{"compound": "CaF2-type PtAl₂", "system": "+2.25% [001]/[110] shear strain", "method": "DFT-HSE06", "calculated E_gap [eV]": 0.00, "observed": "unstrained PtAl2 (Fm-3m): band gap 0 eV (a metal, no gap)"}
{"compound": "SiC", "space_group": "P3m1, no. 156", "system": "under uniaxial strain of +1.5% in the [11-20] direction", "method": "DFT-HSE06", "calculated E_gap [eV]": 2.48, "observed": "unstrained SiC (phase not stated): band gap 3.26 eV"}